First-principles data

[r2SCAN+rVV10] a single Ir adatom on Ir(111) with Sn in a quarter of its top layer (remark: the added element's arrangement is assumed): nearest Ir neighbor distance at the minimum-energy binding site = 2.49 Å, zad − z_top(clean) at the lowest-energy site = 1.42 Å, QTAIM (Bader) charge at the minimum-energy site = -0.20 e, absolute value of the Hirshfeld-projected spin moment on the adatom, most stable site = 0.89 Bohr magnetons